Simulation summary

Formula, Space group, Functional, Result
A-site-ordered perovskite CeCu3Cr4O12, -, r2SCAN+U, mean Bader basin volume (Ce) 14.2 Å³; mean Bader basin volume (Cu) 9.2 Å³; mean Bader basin volume (Cr) 7.2 Å³; mean Bader basin volume (O) 10.3 Å³
Ca5Au3, P63/mcm, r2SCAN, mean Bader basin volume (Ca) 16.8 Å³; mean Bader basin volume (Au) 46.3 Å³
CuF2, Pbcn, r2SCAN+U, mean Bader basin volume (Cu) 9.1 Å³; mean Bader basin volume (F) 12.4 Å³
SrMg3Au3, P63/m, r2SCAN, mean Bader basin volume (Sr) 18.1 Å³; mean Bader basin volume (Mg) 9.7 Å³; mean Bader basin volume (Au) 38.1 Å³